Nb3Cr2In (#2); r²SCAN; calculated band gap 0.00 eV